DFT results

- Ce2GeCl2 [P-3m1], P = 8 GPa: DFT (LDA) computed band gap 0.00 eV
- Al3Cu6Eu2Ba [C2/m], +3.6% (010) biaxial strain: DFT-HSE06 computed band gap 0.00 eV
- CoPd3 [P6_3/mmc], +1.5% (0001) biaxial strain: MEAM (force field) volume 13.9 Å³/atom
- ScNdSb [I4/mmm]: DFT-HSE06 net magnetic moment 1.63 μB/atom